1. Rb4PaF10 [C2/m, No. 12]: r2SCAN net spin magnetic moment including spin–orbit interaction 1.00 μB per formula unit